Calculated properties

GeSi3O8 (C2), at 4 GPa; DFT (PBEsol); largest Si–ligand distance in the first coordination shell: 1.629 angstrom; volumetric strain: -16.48 %
PdNiSi2 (Pmc21), -1.6% uniaxial strain along [100]; DFT (PBEsol); largest Si–ligand distance in the first coordination shell: 2.688 angstrom; strain averaged over the two transverse directions: 0.646 %
Ge$_{3}$SiO$_{8}$ (C2, no. 5), (001) plane strained biaxially by +1%; r2SCAN meta-GGA; largest Si–ligand distance in the first coordination shell: 1.622 angstrom; strain perpendicular to the (001) plane: -0.272 %
GeSiO$_{4}$ (Cmmm, no. 65), under uniaxial strain of +3% in the [010] direction; DFT (PBE); largest Si–ligand distance in the first coordination shell: 1.837 angstrom; strain averaged over the two transverse directions: -0.178 %
NiIrRu$_{2}$Si$_{8}$ (P2/m, no. 10), (001) plane strained biaxially by +1%; r2SCAN meta-GGA; largest Si–ligand distance in the first coordination shell: 2.947 angstrom; strain perpendicular to the (001) plane: -1.250 %
TiNbSi4 (F222), -0.8% uniaxial strain along [100]; DFT (PBEsol); largest Si–ligand distance in the first coordination shell: 3.238 angstrom; strain averaged over the two transverse directions: 0.123 %
HfSiO$_{4}$ (Cmmm, no. 65); DFT (PBE); largest Si–ligand distance in the first coordination shell: 1.893 angstrom
Ti$_{4}$Si$_{3}$Ge (P2/m, no. 10), (100) plane strained biaxially by -1%; r2SCAN meta-GGA; largest Si–ligand distance in the first coordination shell: 2.998 angstrom; strain perpendicular to the (100) plane: 1.049 %
SnSiO4 (Cmmm), +3% biaxial strain in the (001) plane; DFT (PBEsol); largest Si–ligand distance in the first coordination shell: 1.856 angstrom; strain perpendicular to the (001) plane: -1.799 %
CaBaSi$_{4}$ (P2/m, no. 10), under uniaxial strain of -1% in the [010] direction; DFT (PBE); largest Si–ligand distance in the first coordination shell: 2.483 angstrom; strain averaged over the two transverse directions: 0.329 %
W$_{2}$Si$_{3}$Ge (Amm2, no. 38); r2SCAN meta-GGA; largest Si–ligand distance in the first coordination shell: 2.697 angstrom
TaVSi4 (P2), +1% biaxial strain in the (100) plane; DFT-LDA; largest Si–ligand distance in the first coordination shell: 3.243 angstrom; strain perpendicular to the (100) plane: -0.400 %